Simulation summary

CaBe2Ge2-type Ir2TbSi2
functional: r2SCAN
average Bader charge of Tb: 1.72 e
average Bader charge of Ir: -1.99 e
average Bader charge of Si: 1.13 e

AgCoAsO4 (I-4)
functional: r²SCAN+U
average Bader charge of Ag: 0.69 e
average Bader charge of Co: 1.42 e
average Bader charge of As: 2.80 e
average Bader charge of O: -1.23 e

Al2Au3Sc (P63/mmc, hexagonal)
functional: r2SCAN
resistivity–mean free path product along the worst axis: 72.5 ×10⁻¹⁶ Ω m²

WV6Ge (Amm2, orthorhombic)
functional: r2SCAN
abs. cross section per particle volume (small sphere in water, 400–700 nm): 10 μm²/μm³
abs. cross section per particle volume (small sphere in water, 700–1350 nm): 3.8 μm²/μm³